Calculated properties

At the r2SCAN level, Ir5P2Y2 (No. 123) shows a Fermi-level density of states of 0.30 per eV per atom.
According to r2SCAN, B6TaZr2 (No. 191) has a Fermi-level density of states of 0.20 per eV per atom.
At the r2SCAN+rVV10 level, Sr8PtBi5 (I-4) shows a Fermi-level density of states of 0.59 per eV per atom.
At the r2SCAN level, AgSnY2 (No. 38) shows a Fermi-level density of states of 0.50 per eV per atom.
At the r2SCAN level, Pt4Sc5Sn (No. 123) shows a Fermi-level density of states of 0.56 per eV per atom.
At the r2SCAN level, CuPdTi2 (No. 123) shows a Fermi-level density of states of 0.78 per eV per atom.
At the r2SCAN level, SSeSi2Zr2 (No. 99) shows a Fermi-level density of states of 0.097 per eV per atom.
At the r2SCAN level, CrIn3Pt12 (No. 123) shows a Fermi-level density of states of 0.80 per eV per atom.
At the r2SCAN level, Ca3Cu7Mg2 (No. 166) shows a Fermi-level density of states of 0.51 per eV per atom.
At the r2SCAN+rVV10 level, Ba2MnScSe5 (No. 36) shows a Fermi-level density of states of 0.27 per eV per atom.
According to r2SCAN, YFe4As2 (P42/mnm) has a Fermi-level density of states of 0.43 per eV per atom.
At the r2SCAN level, Ir2MgSr2 (No. 71) shows a Fermi-level density of states of 0.54 per eV per atom.
At the r2SCAN level, LaNi2 (No. 191) shows a Fermi-level density of states of 0.43 per eV per atom.
According to r2SCAN, MgRh3Sc2 (No. 164) has a Fermi-level density of states of 0.30 per eV per atom.
At the r2SCAN level, Au4Si (No. 20) shows a Fermi-level density of states of 0.099 per eV per atom.
At the r2SCAN level, PaPdSi (No. 156) shows a Fermi-level density of states of 0.94 per eV per atom.
At the r2SCAN+rVV10 level, GeK3S8U3 (No. 166) shows a Fermi-level density of states of 0.24 per eV per atom.
At the r2SCAN level, SrYNi10 (Pmmm) shows a Fermi-level density of states of 0.76 per eV per atom.
At the r2SCAN level, Fe2NiIr6 (P42/mnm) shows a Fermi-level density of states of 0.79 per eV per atom.
According to r2SCAN, CaPdSi (Pnma) has a Fermi-level density of states of 0.48 per eV per atom.
At the r2SCAN level, HfMgTi (No. 129) shows a Fermi-level density of states of 0.67 per eV per atom.
At the r2SCAN level, InRh4Sb3Sr2 (No. 115) shows a Fermi-level density of states of 0.60 per eV per atom.
According to r2SCAN+rVV10, Bi2CaSb (No. 123) has a Fermi-level density of states of 0.41 per eV per atom.
According to r2SCAN, Sr2Rh4InGa3 (P-4m2) has a Fermi-level density of states of 0.41 per eV per atom.
According to r2SCAN, Ir2La2Mg (No. 71) has a Fermi-level density of states of 0.63 per eV per atom.
At the r2SCAN level, CaPd3 (No. 221) shows a Fermi-level density of states of 0.72 per eV per atom.
According to r2SCAN, CaGa2Si2Sr (No. 194) has a Fermi-level density of states of 0.34 per eV per atom.
At the r2SCAN level, Ga3Nb3Sb3Ti7 (No. 189) shows a Fermi-level density of states of 0.61 per eV per atom.
At the r2SCAN level, Pt4Sc3Y2 (No. 14) shows a Fermi-level density of states of 0.67 per eV per atom.
At the r2SCAN level, AuHfNi4 (No. 216) shows a Fermi-level density of states of 0.62 per eV per atom.
According to r2SCAN, AuNbTa (No. 11) has a Fermi-level density of states of 0.67 per eV per atom.
At the r2SCAN level, Ca4NPt (No. 15) shows a Fermi-level density of states of 0.40 per eV per atom.